VCu3O6 (space group Cmc2_1) by HSEsol -> calculated energy band gap 2.08 eV
Sc3CoZn2(110) (space group P4/mmm), film thickness 4.5 Å by HISS -> electron work function 3.81 eV
Rb4KF5 (space group I4/mmm), (100) surface, 5.9 Å film by SevenNet-l3i5+D3(BJ) (machine-learned potential) -> surface formation energy 0.54 J/m^2
α-Cu3V2O8 (space group P-1), Re substituting for V, 1 in 4 by r2SCAN -> cell spin magnetic moment 4 Bohr magnetons, maximum local spin moment 0.609 Bohr magnetons
LiAlO2 (space group I41/amd), (110) surface, 6.9 Å film by HSE06 -> ionisation energy 6.57 eV
ZrTa3Ga2 (space group Fmm2), Hf substituting for Ta (next to 4 Ga, 8 Ta and 3 Zr), 1 in 18 by PET-OMAD-S (machine-learned potential) -> energy of substitution -0.40 eV
ZrSHCl (space group R3m), neutral Zr-site vacancy (V(Zr)), 28-site supercell by mBJ -> cell spin magnetic moment 0.000 Bohr magnetons, maximum local spin moment 0.000 Bohr magnetons
InGa2Sn (space group P4/nmm), (101) surface, 12.3 Å film by PBEsol (remark: doubtful) -> density of states within about 0.2 eV of the Fermi energy 0.471 states/eV per atom